Computed values

With rev-vdW-DF2, we obtain for the RhF6 + AlCl3 → RhF5 + AlCl3F reaction with all species adsorbed on Al/Rh-terminated RhAl(110) (remark: this method missed its lab check; only an estimate, as no saddle converged; the top lies below the separated reactants or products) an activation barrier from reactants adsorbed at infinite separation of -1.59 eV.
With PBE0-D3(BJ), we obtain for the gas-phase reaction Se(SiMe3)2 + H2O → Se(SiMe3)(OH) + SiHMe3 (remark: not checked against measurements; the barrier from the reactants' complex may be much higher) a single-step enthalpy barrier at 298 K from separated reactants of 380.3 kJ/mol and a ΔS_act at 298 K, 1 bar (one step, reactants at infinite separation) of -125 J/(mol K).